Relaxed structures from a DFT study of Al on Si's site next to F on O's site in HfSiO4 (I41/amd)

They can include metastable forms, forms that only their symmetry keeps from distorting, and reference structures, such as a clean host or a free molecule. Many lattices were held, and may come from another functional. Learned potentials proposed many of the starting structures, and made any amorphous part.

A supercell with the defect (1 Al, 1 F, 30 Hf, 119 O and 29 Si atoms, charge -1, net moment 1 μB), relaxed in HSE06:
180
Lattice="9.8718 3.2906 8.9562 3.2906 -9.8718 -8.9562 -3.2906 9.8718 -8.9562" pbc="T T T"
O -0.004 0.433 -16.751
Si 0.001 1.645 -15.67
O 1.209 -1.644 -15.269
O 1.211 1.648 -14.588
Hf 3.302 1.637 -14.161
O 3.293 -0.437 -13.773
O -0.013 3.722 -13.097
Si 3.303 -1.643 -12.69
Hf -0.01 1.647 -12.69
O 2.085 -4.924 -12.278
O 2.027 1.644 -12.257
O 4.431 1.656 -12.287
O 2.086 -1.646 -11.609
O 4.518 -1.62 -11.603
Si 3.292 -4.935 -11.19
Si 3.257 1.649 -11.194
Hf -0.005 4.933 -11.2
O -0.013 0.431 -10.78
O 6.581 0.388 -10.773
O -0.015 2.861 -10.778
O 6.582 2.867 -10.743
O 3.291 -6.148 -10.109
O 3.303 -3.718 -10.113
O 3.27 0.434 -10.106
O 3.27 2.857 -10.1
Hf 3.291 -8.227 -9.702
Hf 3.284 -1.639 -9.7
Si -0.005 1.646 -9.702
Si 6.582 1.615 -9.71
Hf 3.292 4.938 -9.698
O 5.364 -1.673 -9.265
O 1.215 -1.638 -9.295
O -1.217 4.932 -9.294
O 1.21 4.933 -9.294
O 5.367 4.942 -9.29
O 5.363 -4.976 -8.59
O 1.209 1.645 -8.622
O 5.368 1.621 -8.621
O 7.794 1.624 -8.619
O -1.217 8.22 -8.638
Hf 3.286 -4.94 -8.199
Si 6.58 -1.662 -8.186
Hf 3.291 1.644 -8.213
Si -0.001 4.932 -8.212
Si 6.584 4.933 -8.215
O 3.291 -7.014 -7.795
O 3.285 -2.862 -7.797
O 3.291 -0.436 -7.797
O 3.294 3.713 -7.786
O 3.288 6.134 -7.809
O 6.582 -2.875 -7.112
O 6.579 -0.441 -7.12
O 0.006 3.721 -7.13
O 6.575 3.717 -7.135
O -0.01 6.144 -7.135
O 6.594 6.143 -7.132
Hf 6.583 -4.953 -6.695
Si 3.287 -1.649 -6.716
Hf 0.001 1.644 -6.717
Hf 6.581 1.644 -6.724
Si 3.291 4.933 -6.714
Hf 0.021 8.228 -6.749
O 2.028 8.21 -6.409
O 4.552 8.21 -6.409
O 2.076 -4.944 -6.309
O 4.504 -4.936 -6.294
O 2.08 1.645 -6.309
O 4.507 1.643 -6.307
O 8.652 1.651 -6.305
O 4.508 -1.652 -5.643
O 2.076 -1.645 -5.636
O 8.657 -1.627 -5.644
O 8.653 4.935 -5.638
O 2.079 4.952 -5.63
O 4.503 4.953 -5.63
Al 3.289 8.079 -5.275
Si 3.282 -4.939 -5.225
Hf 6.585 -1.647 -5.215
Si 3.294 1.644 -5.227
Si 9.873 1.655 -5.232
Hf 0.005 4.943 -5.224
Hf 6.576 4.942 -5.225
O 6.575 -6.144 -4.813
O 6.585 -3.72 -4.798
O 0.01 0.444 -4.822
O 6.58 0.434 -4.812
O 0.003 2.867 -4.81
O 6.578 2.863 -4.815
O 0.02 7.008 -4.804
O 6.56 7.007 -4.804
O 9.877 -3.658 -4.162
O 3.299 0.428 -4.152
F 3.283 9.408 -4.155
O 3.287 -3.727 -4.146
O 9.873 0.446 -4.148
O 3.292 2.854 -4.145
O 9.87 2.864 -4.146
O 3.29 6.967 -3.986
Si 6.581 -4.938 -3.723
Hf 3.294 -1.649 -3.744
Hf 9.879 -1.626 -3.734
Si 0.003 1.649 -3.733
Si 6.582 1.649 -3.734
Hf 3.29 4.937 -3.694
Si 6.566 8.229 -3.735
O 1.255 -1.647 -3.311
O 5.373 -1.647 -3.323
O 7.8 -1.637 -3.321
O 1.218 4.923 -3.307
O 5.363 4.922 -3.306
O 7.787 4.94 -3.318
O 5.361 -4.944 -2.651
O 1.219 1.644 -2.655
O 5.369 1.649 -2.653
O 7.798 1.651 -2.656
O 7.781 8.223 -2.652
O 7.79 -4.932 -2.641
O 5.35 8.253 -2.649
Hf 9.875 -4.94 -2.251
Si 6.585 -1.645 -2.239
Hf 3.292 1.633 -2.244
Hf 9.874 1.652 -2.245
Si 6.579 4.936 -2.232
Hf 3.289 8.157 -2.167
O 3.284 -2.868 -1.842
O 9.893 -2.857 -1.844
O 3.284 -0.434 -1.844
O 9.894 -0.422 -1.841
O 3.289 3.699 -1.812
O 3.289 6.119 -1.741
O 6.581 -2.864 -1.168
O 6.583 -0.423 -1.173
O 6.586 3.724 -1.153
O 6.568 6.154 -1.155
O 6.596 10.307 -1.157
Si 3.282 -1.65 -0.768
Si 9.888 -1.644 -0.768
Hf 6.582 1.644 -0.743
Si 3.289 4.885 -0.704
Hf 6.584 8.236 -0.745
O 11.091 -4.935 -0.334
O 2.077 1.645 -0.335
O 4.502 1.643 -0.335
O 8.663 1.647 -0.341
O 4.505 8.199 -0.31
O 4.503 -1.645 0.283
O 8.664 -1.642 0.282
O 11.095 -1.644 0.319
O 8.655 4.939 0.335
O 4.507 4.895 0.363
Hf 6.582 -1.64 0.748
Si 3.289 1.642 0.749
Si 9.873 1.65 0.746
Hf 6.584 11.521 0.743
Hf 6.583 4.937 0.756
O 6.582 0.444 1.133
O 6.585 2.866 1.159
O 6.587 7.02 1.16
O 6.58 9.444 1.151
O 3.277 0.426 1.819
O 9.886 0.434 1.816
O 3.29 2.853 1.833
O 9.872 2.867 1.82
Hf 9.849 -1.642 2.208
Si 6.581 1.643 2.234
Si 6.584 8.236 2.238
O 7.797 4.965 2.644
O 5.372 4.963 2.653
O 5.356 1.633 3.294
O 7.806 1.634 3.293
O 7.801 8.247 3.314
Hf 9.857 1.644 3.749
Si 6.587 4.989 3.733
O 9.865 -0.436 4.137
O 6.59 3.819 4.832
Hf 6.579 1.721 5.235
O 8.726 1.667 5.621
O 8.669 4.947 6.311
Si 9.901 1.651 6.713
O 9.892 2.86 7.807
